Computed values

formula & symmetry & system & functional & density of states within about 0.2 eV of the Fermi energy [states/eV per atom] \\
\hline
Cu$_{5}$Zn$_{2}$Ga & I4/mmm, tetragonal & +3.6% uniaxial strain along [110] & vdW-DF & 0.263 \\